## 2H-moly disulfide (P6₃/mmc, No. 194), H-F pair (Hᵢ–F_S), 2H polytype, at the measured lattice, charge 0, atom: Mo with 1 H at 1.64 Å and 5 S at 2.38 to 2.39 Å, 1.6 Å from the defect
r2SCAN ΔSCF results
remark: such values missed their lab check, which had only other elements
Mo 3d core-level shift relative to the perfect crystal: -0.51 eV
initial-state term of ΔE_B(Mo 3d) (defective minus perfect crystal): -0.59 eV
screening contribution to the Mo 3d binding-energy shift with respect to the pristine crystal: 0.08 eV